Simulation summary

When a neutral V_Ge center (next to 2 S and 4 Se) in Ge3S2Se3Sn2 (Cm, no. 8) (30-atom cell) is calculated with DFT-PBEsol, the mean outward shift of the defect site's first shell of neighbours is 0.104 Å and the largest shift of a host atom is 0.157 Å. When a (001)-oriented In2LaRh surface (Cmcm, no. 63) (11.9 Å film) is calculated with MACE-MPA-0 (machine-learned potential), the surface energy is 0.96 J/m2. When a (100)-oriented Fe3C-type Pt3Si surface (13.8 Å film) is calculated with r2SCAN+rVV10, the work function is 5.12 eV. When NiSb4SnTi10 (C2, no. 5) is calculated with optPBE-vdW, the density of states within about 0.4 eV of the Fermi level is 1.083 states/eV per atom. We ran DFT-r2SCAN on a neutral V_H center in a sheet of Cd2H2O3 (28-atom cell) and found that its calculated widest gap near the Fermi level is 1.376 eV and its calculated gap between filled and empty levels is 0.000 eV. We ran DFT-r2SCAN on Sc8MnFeAl6 (I4/mmm) and found that its density of states within about 0.4 eV of the Fermi level is 0.569 states/eV per atom, its spin polarisation near the Fermi level is -17.97 %, its largest spin moment on one atom is 3.763 μB and its energy of mixing from Sc4FeAl3 and Sc4MnAl3 in the P4/mmm structure is -8.808 meV/atom. We ran DFT-HSE06 on CdCl6SnTl2 (R3, no. 146) and found that its calculated widest gap near the Fermi level is 3.048 eV and its calculated gap between filled and empty levels is 3.048 eV. We ran DFT-r2SCAN on a neutral C_i center in Nb5S2 (P-1, no. 2) (28-atom cell) and found that its largest shift of a host atom is 0.299 Å. We ran SevenNet-0 (machine-learned potential) on GeO2Sn (Pc, no. 7) (remark: doubtful: it includes the strain energy of another functional's geometry) and found that its energy of mixing from GeO and SnO in the Pca21 structure is -15.41 meV/atom. We ran AM05 on Hg substituting for Al (6-fold site) in Ba3Mg2Al7 (R-3m) (1 in 28) and found that its density of states within about 0.4 eV of the Fermi level is 0.473 states/eV per atom. We ran PET-OMat-S+D3(BJ) (machine-learned potential) on Hf2Zr2SnS10 (C2/m) and found that its volume is 21.9 Å³/atom. When P substituting for Se in Cs2CaSe2 (C2/c) (1 in 12) is calculated with r2SCAN+D4 (remark: doubtful), the calculated widest gap near the Fermi level is 1.444 eV.